amorphous multicomponent oxide with In, Ga and Zn cations in a mole ratio of 1:2:1, Zn atom (bonded to 4 O; 3.31 Å from the defect) at interstitial H (charge -1; as a hydroxyl; nearest metals Zn at 2.3 Å, Ga at 2.4 Å, Zn at 2.9 Å, In at 2.9 Å and Ga at 3.0 Å) by r2SCAN meta-GGA (remark: such values missed their lab check; a learned potential made the glass; metals trap two of the electrons, and in HSE06 such forms are almost never as stable as charge +1; includes a lasting rearrangement of the glass) → zinc-67 quadrupolar coupling C_Q 30.1 MHz, quadrupolar asymmetry 0.52
amorphous InGaZnO4, Zn atom (bonded to 5 O at 1.92 to 2.34 Å), pristine structure from quench run 1 by r2SCAN with semicore states (remark: such values missed their lab check; a learned potential made the glass) → zinc-67 quadrupolar coupling C_Q 18.9 MHz
amorphous ternary oxide containing gallium and zinc in a mole ratio of 1 to 5, Zn atom (bonded to 4 O; to 3 O without the defect; 2.40 Å from the defect) at interstitial H (charge -1; as a hydroxyl; nearest metals Zn at 2.4 Å, Zn at 2.4 Å, Zn at 2.6 Å, Zn at 2.6 Å and Zn at 3.3 Å) by LAK on r2SCAN geometries (remark: such values missed their lab check; a learned potential made the glass; it may ionize in a larger cell; metals trap two of the electrons, and in HSE06 such forms are almost never as stable as charge +1; includes a lasting rearrangement of the glass) → zinc-67 quadrupolar coupling C_Q 26.5 MHz
amorphous multicomponent oxide with In, Ga and Zn cations in a mole ratio of 3:1:2, Zn atom (bonded to 4 O; 3.31 Å from the defect) at interstitial H (charge +1; as a hydroxyl; nearest metals Zn at 2.3 Å, Ga at 2.4 Å, Zn at 2.7 Å, In at 2.8 Å and Ga at 2.9 Å) by HSE06 on r2SCAN geometries (remark: such values missed their lab check; a learned potential made the glass; the sign means little, as η is near 1) → zinc-67 quadrupolar coupling C_Q -22.8 MHz
amorphous multicomponent oxide with In, Ga and Zn cations in a mole ratio of 1:1:2, Zn atom (bonded to 4 O at 1.90 to 2.24 Å), pristine structure from quench run 1 by r2SCAN with semicore states (remark: such values missed their lab check; a learned potential made the glass) → zinc-67 quadrupolar coupling C_Q 32.1 MHz
amorphous multicomponent oxide with In, Ga and Zn cations in a mole ratio of 5:1:3, Zn atom (bonded to 4 O at 1.93 to 2.09 Å), pristine structure from quench run 2 by LAK on r2SCAN geometries (remark: such values missed their lab check; a learned potential made the glass) → zinc-67 quadrupolar coupling C_Q 24.2 MHz
amorphous ternary oxide containing indium and zinc in a mole ratio of 1 to 3, Zn atom (bonded to 4 O; 3.86 Å from the defect) at an O vacancy (charge 0; the missing O was bonded to 2 In and 1 Zn; nearest metals Zn at 1.6 Å, In at 1.9 Å, In at 2.3 Å, Zn at 2.7 Å and Zn at 3.1 Å) by r2SCAN meta-GGA (remark: such values missed their lab check; a learned potential made the glass; it may ionize in a larger cell) → zinc-67 quadrupolar coupling C_Q -20.4 MHz, quadrupolar asymmetry 0.65
amorphous multicomponent oxide with In, Ga and Zn cations in a mole ratio of 1:1:4, Zn atom (bonded to 4 O; 3.97 Å from the defect) at interstitial H (charge +1; as a hydroxyl; nearest metals Zn at 2.3 Å, Zn at 2.4 Å, Zn at 2.5 Å, Zn at 2.6 Å and In at 2.7 Å) by LAK on r2SCAN geometries (remark: such values missed their lab check; a learned potential made the glass) → zinc-67 quadrupolar coupling C_Q 16.8 MHz
amorphous multicomponent oxide with In, Ga and Zn cations in a mole ratio of 5:1:6, Zn atom (bonded to 5 O at 1.95 to 2.29 Å), pristine structure from quench run 3 by r2SCAN with semicore states (remark: such values missed their lab check; a learned potential made the glass) → zinc-67 quadrupolar coupling C_Q 22.2 MHz
amorphous In-Ga-Zn oxide (In:Ga:Zn = 1:3:6), Zn atom (bonded to 4 O; to 5 O without the defect; 2.49 Å from the defect) at an O vacancy (charge 0; the missing O was bonded to 1 Ga and 3 Zn; nearest metals Zn at 2.1 Å, Zn at 2.1 Å, Zn at 2.5 Å, Ga at 2.6 Å and Ga at 3.1 Å) by LAK on r2SCAN geometries (remark: such values missed their lab check; a learned potential made the glass) → zinc-67 quadrupolar coupling C_Q 27.9 MHz
amorphous ternary oxide containing indium and zinc in a mole ratio of 1 to 5, Zn atom (bonded to 4 O at 1.94 to 2.02 Å), pristine structure from quench run 2 by HSE06 on r2SCAN geometries (remark: such values missed their lab check; a learned potential made the glass) → zinc-67 quadrupolar coupling C_Q 15.5 MHz
amorphous multicomponent oxide with In, Ga and Zn cations in a mole ratio of 2:1:1, Zn atom (bonded to 5 O; 2.59 Å from the defect) at interstitial H (charge +1; as a hydroxyl; nearest metals Zn at 2.4 Å, In at 2.6 Å, Zn at 2.6 Å, Ga at 2.7 Å and In at 2.8 Å) by r2SCAN meta-GGA (remark: such values missed their lab check; a learned potential made the glass; includes a lasting rearrangement of the glass) → zinc-67 quadrupolar coupling C_Q 7.5 MHz, quadrupolar asymmetry 0.83
amorphous ternary oxide containing indium and zinc in a mole ratio of 1 to 2, Zn atom (bonded to 5 O; to 4 O without the defect; 2.59 Å from the defect) at interstitial H (charge -1; as a hydroxyl; nearest metals Zn at 2.3 Å, Zn at 2.6 Å, Zn at 2.6 Å, Zn at 2.6 Å and Zn at 2.7 Å) by r2SCAN meta-GGA (remark: such values missed their lab check; a learned potential made the glass; it may ionize in a larger cell; metals trap two of the electrons, and in HSE06 such forms are almost never as stable as charge +1) → zinc-67 quadrupolar coupling C_Q -20.8 MHz, quadrupolar asymmetry 0.67
amorphous multicomponent oxide with In, Ga and Zn cations in a mole ratio of 2:1:2, Zn atom (with a share of the trapped electrons; neighbours O at 1.96, 1.99 and 2.08 Å; nearest metal Zn at 2.46 Å; 2.44 Å from the defect) at interstitial H (charge -1; as a hydroxyl; nearest metals Ga at 2.4 Å, Zn at 2.4 Å, Zn at 2.6 Å, Zn at 2.7 Å and Zn at 2.9 Å) by HSE06 on r2SCAN geometries (remark: such values missed their lab check; a learned potential made the glass; metals trap two of the electrons, and in HSE06 such forms are almost never as stable as charge +1; includes a lasting rearrangement of the glass) → zinc-67 quadrupolar coupling C_Q 25.1 MHz, quadrupolar asymmetry 0.05
amorphous multicomponent oxide with In, Ga and Zn cations in a mole ratio of 2:1:3, Zn atom (bonded to 5 O; 3.71 Å from the defect) at an O vacancy (charge 0; the missing O was bonded to 2 In and 2 Zn; nearest metals Zn at 1.6 Å, In at 1.7 Å, In at 2.4 Å, Zn at 2.4 Å and Zn at 3.7 Å) by LAK on r2SCAN geometries (remark: such values missed their lab check; a learned potential made the glass) → zinc-67 quadrupolar coupling C_Q 17.0 MHz
amorphous multicomponent oxide with In, Ga and Zn cations in a mole ratio of 2:3:1, Zn atom (bonded to 5 O at 1.92 to 2.35 Å), pristine structure from quench run 1 by r2SCAN meta-GGA (remark: such values missed their lab check; a learned potential made the glass) → zinc-67 quadrupolar coupling C_Q 24.9 MHz, quadrupolar asymmetry 0.88
amorphous multicomponent oxide with In, Ga and Zn cations in a mole ratio of 1:3:2, Zn atom (bonded to 4 O; 3.99 Å from the defect) at interstitial H (charge -1; as H on metal; nearest metals Zn at 1.6 Å, In at 2.1 Å, Ga at 2.4 Å, Ga at 3.1 Å and Ga at 3.2 Å) by LAK on r2SCAN geometries (remark: such values missed their lab check; a learned potential made the glass; usually not the lowest form at this charge; includes a lasting rearrangement of the glass) → zinc-67 quadrupolar coupling C_Q -12.0 MHz
amorphous multicomponent oxide with In, Ga and Zn cations in a mole ratio of 4:2:3, Zn atom (bonded to 4 O at 1.95 to 2.06 Å), pristine structure from quench run 5 by r2SCAN meta-GGA (remark: such values missed their lab check; a learned potential made the glass) → zinc-67 quadrupolar coupling C_Q -11.4 MHz, quadrupolar asymmetry 0.58
amorphous ternary oxide containing gallium and zinc in a mole ratio of 2 to 1, Zn atom (bonded to 5 O; 3.73 Å from the defect) at an O vacancy holding one H (charge -1; as H on metal; the missing O was bonded to 2 Ga and 1 Zn; nearest metals Ga at 1.3 Å, Ga at 2.0 Å, Zn at 2.1 Å, Ga at 3.1 Å and Ga at 3.3 Å) by HSE06 on r2SCAN geometries (remark: such values missed their lab check; a learned potential made the glass; metals trap two of the electrons, and in HSE06 such forms are almost never as stable as charge +1) → zinc-67 quadrupolar coupling C_Q 25.8 MHz
amorphous ternary oxide containing gallium and zinc in a mole ratio of 1 to 2, Zn atom (bonded to 4 O at 1.93 to 2.19 Å), pristine structure from quench run 2 by HSE06 on r2SCAN geometries (remark: such values missed their lab check; a learned potential made the glass) → zinc-67 quadrupolar coupling C_Q 20.7 MHz